Calculated properties

Cu2InBSe4 in I-4
functional: DFT-r2SCAN
rms thermal displacement of Se atoms parallel to c at 298 K: 0.092 Å
rms vibrational amplitude of selenium in a direction perpendicular to c at 298 K: 0.090 Å

SrBiO2I in Cmcm, conduction-band electrons
functional: HSE06 with spin–orbit coupling
900 K Seebeck coefficient when doped to 1e+18 carriers per cubic centimeter: -681 uV/K
900 K Seebeck coefficient when doped to 1e+19 carriers per cubic centimeter: -482 uV/K
900 K Seebeck coefficient when doped to 1e+20 carriers per cubic centimeter: -285 uV/K
900 K Seebeck coefficient when doped to 1e+21 carriers per cubic centimeter: -102 uV/K

PbTi3O7 in P21/m
functional: DFT-r2SCAN
wavenumber of the most intense infrared band: 411 1/cm
intensity of the strongest IR band: 2836 km/mol
ΣI_IR: 20931 km/mol
highest polar longitudinal optical phonon frequency: 906 1/cm

YZr5O12 in P1
functional: DFT-r2SCAN
vibrational free energy at 50 K: 66 meV per atom
vibrational free energy at 100 K: 65 meV per atom
vibrational free energy at 200 K: 57 meV per atom
vibrational free energy at 298 K: 41 meV per atom
vibrational free energy at 600 K: -42 meV per atom
vibrational free energy at 1000 K: -208 meV per atom

Rb2S3 (dirubidium trisulfide) in Cmc21, 300 K
functional: r2SCAN+rVV10
κL along a: 0.90 W/(m·K)
b-direction phonon thermal conductivity kph: 0.99 W/(m·K)
c-axis phonon thermal conductivity kph: 0.76 W/(m·K)

K2VO2(PO4) in P21/c
functional: DFT-r2SCAN
rms displacement of P along the a axis at 298 K: 0.117 Å
u_rms(P) along b at 298 K: 0.105 Å
rms thermal displacement of P atoms parallel to c at 298 K: 0.112 Å
rms displacement of O along the a axis at 298 K: 0.146 Å
u_rms(O) along b at 298 K: 0.154 Å
rms thermal displacement of O atoms parallel to c at 298 K: 0.145 Å

AlRhF6 in R-3, at 600 K
functional: DFT-r2SCAN
median free path ℓ of the phonons that carry heat: 19 nm
thermal-conductivity-weighted median phonon group velocity: 3.8 km s⁻¹
median phonon scattering time for heat-carrying modes: 4.7 ps

Na6MnS4 in P63mc
functional: r2SCAN and HSE06
ε(0): 8

Sr3BiAs in Pmmn, conduction-band electrons
functional: r2SCAN with spin–orbit coupling
remark: The undoped crystal's own electrons and holes change the coefficient by 10 μV/K or more up to 10¹⁸ per cm³ at 900 K, and the second set's often at heavier doping and lower temperature too. Those values hang on the gap, and on giving electrons and holes the same relaxation time. r2SCAN usually makes a gap too narrow. HSE06 gives these bands a gap of 0.89 eV
600 K Seebeck coefficient when doped to 1e+18 carriers per cubic centimeter: -599 uV/K
600 K Seebeck coefficient when doped to 1e+19 carriers per cubic centimeter: -406 uV/K
600 K Seebeck coefficient when doped to 1e+20 carriers per cubic centimeter: -241 uV/K
600 K Seebeck coefficient when doped to 1e+21 carriers per cubic centimeter: -124 uV/K

thortveitite-type magnesium diarsenate, holes
functional: r2SCAN with spin–orbit coupling
peak thermoelectric power factor per relaxation time at 300 K: 14 ×10¹⁰ W/(m K² s)
peak thermoelectric power factor per relaxation time at 600 K: 25 ×10¹⁰ W/(m K² s)
peak thermoelectric power factor per relaxation time at 900 K: 28 ×10¹⁰ W/(m K² s)

LaRuGe in P4/nmm
functional: DFT-r2SCAN
phonon cutoff energy: 30 meV

RbFeCl3·2H2O in Pcca
functional: r2SCAN+U and HSE06
highest polar longitudinal optical phonon frequency: 3545 1/cm

RbSmMgS3 in P21/m
functional: r2SCAN+rVV10
heat of formation: -1.9 eV/atom

Si2Se in Cmcm
functional: DFT-HSE06
high-frequency dielectric constant: 7.91
refraction index: 2.81
birefringence Δn: 0.378
sub-bandgap reflectance: 0.226
clamped-ion polarisability: 11.4 Å³ per formula unit

MnPt3O8 in R-3m, 600 K
functional: r2SCAN+rVV10
median speed of heat-carrying phonons along the lowest-κ direction: 1.2 km s⁻¹
median lifetime of phonons carrying heat along the worst-conducting direction: 27 ps

HoPtSb in F-43m, conduction-band electrons
functional: DFT-HSE06
peak thermoelectric power factor per relaxation time at 300 K: 23 ×10¹⁰ W/(m K² s)
peak thermoelectric power factor per relaxation time at 600 K: 63 ×10¹⁰ W/(m K² s)
peak thermoelectric power factor per relaxation time at 900 K: 110 ×10¹⁰ W/(m K² s)